Computed values

[PET-MAD-S 1.6 (machine-learned potential)] moncheite (PtTe2), +2.25% shear strain between [1-100] and [11-20]: energy difference ΔE with respect to the unstrained lattice = 1.548 meV per atom, shear stress τ = 0.846 GPa
[PET-OMAD-S (machine-learned potential)] Ga2PSb (Pmn21): volume = 23.9 Å^3/atom
[BEEF-vdW] TiAg3 (I4/mmm): computed band gap = 0.00 eV
[GGA-PBEsol] CdBeZn2S4 (P3m1), +4.5% shear strain between [1-100] and [0001]: computed band gap = 1.77 eV